Computed values

1. bare Cu(100), ordered monolayer of the phosphonic acid C4H11O3P (R-PO(OH)2 → RPO3H* + ½ H2, R = butyl), 5.26 molecules per nm², 2 per cell: rev-vdW-DF2 (remark: a proton has passed between the heads, so the equation gives their average form) number of gauche bonds in the tails 0 per cell, mean number of bonds to the surface 2.5 per molecule, mean bond length from the molecule's O to the surface's Cu 2.03 Å